compound & case & theory & local magnetic moment in the atomic spheres of the Cl at 10.17 fs [Bohr magnetons] & local magnetic moment in the atomic spheres of the Cl at 22.44 fs [Bohr magnetons] & local magnetic moment in the atomic spheres of the Cl at 35.64 fs [Bohr magnetons] & local magnetic moment in the atomic spheres of the Cl at 53.24 fs [Bohr magnetons] & local magnetic moment in the atomic spheres of the Cl at 77.44 fs [Bohr magnetons] \\
\hline
Si(100)-(2×1):H surface (initially one H per dimer atom) with HCl added at a coverage of 0.8 nm⁻² & recoil ejection of Cl from the surface, single recoil event of 5.014 eV, outermost Cl knocked outward at 0° to the surface normal, 1 Cl-Si bond to the substrate, 1.18 nm² supercell at 0 K & r2SCAN molecular dynamics & 0.00 & 0.00 & 0.00 & 0.32 & 0.44 \\